DFT results

Crystal; Symmetry; Theory; Result
Li2CeI6; P-31m; r2SCAN+rVV10; "electron effective mass for density of states calculations 37 mₑ; 300 K effective density of conduction-band states N_C 5.6e+21 cm⁻³; energy of the next conduction band above the lowest one 0.14 eV; effective mass of a hole (m*_h) 1.6 mₑ; m_dh* 2.4 mₑ; valence-band effective DOS at 300 K 9.1e+19 cm⁻³"
BiMnTeO6; P21/c; r2SCAN+U; "electron effective mass for density of states calculations 3.6 mₑ; 300 K effective density of conduction-band states N_C 1.7e+20 cm⁻³; separation between the lowest conduction band and the next one of the same spin 0.02 eV; effective mass of a hole (m*_h) 5.6 mₑ; m_dh* 8.0 mₑ; valence-band effective DOS at 300 K 5.7e+20 cm⁻³"
MgGaBr3; Pnma; r2SCAN+rVV10; "electron effective mass for density of states calculations 1.8 mₑ; 300 K effective density of conduction-band states N_C 6.1e+19 cm⁻³; energy of the next conduction band above the lowest one 0.00 eV; effective mass of a hole (m*_h) 1.5 mₑ; m_dh* 2.1 mₑ; valence-band effective DOS at 300 K 7.9e+19 cm⁻³"
SrBeTh2N4; Cmcm; r2SCAN; "electron effective mass for density of states calculations 0.65 mₑ; 300 K effective density of conduction-band states N_C 1.3e+19 cm⁻³; energy of the next conduction band above the lowest one 0.43 eV; effective mass of a hole (m*_h) 1.4 mₑ; m_dh* 3.6 mₑ; valence-band effective DOS at 300 K 1.7e+20 cm⁻³"
Ca2CuFeO3S; P4/nmm; r2SCAN; "electron effective mass for density of states calculations 11 mₑ; 300 K effective density of conduction-band states N_C 9.8e+20 cm⁻³; separation between the lowest conduction band and the next one of the same spin 0.00 eV; effective mass of a hole (m*_h) 1.6 mₑ; m_dh* 4.1 mₑ; valence-band effective DOS at 300 K 2.1e+20 cm⁻³"
LiMgVF6; P42nm; r2SCAN+U; "electron effective mass for density of states calculations 30 mₑ; 300 K effective density of conduction-band states N_C 4.1e+21 cm⁻³; separation between the lowest conduction band and the next one of the same spin 0.00 eV; energy separation to the opposite-spin conduction band minimum 1.26 eV; effective mass of a hole (m*_h) 18 mₑ; m_dh* 12 mₑ"
RbCeMgBr6; P-31c; r2SCAN+U; "electron effective mass for density of states calculations 29 mₑ; 300 K effective density of conduction-band states N_C 4e+21 cm⁻³; separation between the lowest conduction band and the next one of the same spin 0.00 eV; energy separation to the opposite-spin conduction band minimum 0.85 eV; m_dh* 23 mₑ; valence-band effective DOS at 300 K 2.7e+21 cm⁻³"
RbAg2AsSe4; I222; r2SCAN+rVV10; "electron effective mass for density of states calculations 0.68 mₑ; 300 K effective density of conduction-band states N_C 1.4e+19 cm⁻³; energy of the next conduction band above the lowest one 1.80 eV; effective mass of a hole (m*_h) 0.40 mₑ; m_dh* 0.39 mₑ; valence-band effective DOS at 300 K 6.2e+18 cm⁻³"